* ordered Hf₀.₂₅Zr₀.₇₅N in P3̄m1, #164, spin-orbit: if heavy: the bands' velocities (r²SCAN, with PBEsol's spin-orbit correction) Drude plasma energy at the r2SCAN level, with any correction for the spin-orbit interaction 2.03 eV
* Zr₂Y₃Sb₃ in P6₃/mcm, #193: the bands' velocities (r²SCAN, with PBEsol's spin-orbit correction) Drude plasma energy at the r2SCAN level, with any correction for the spin-orbit interaction 3.01 eV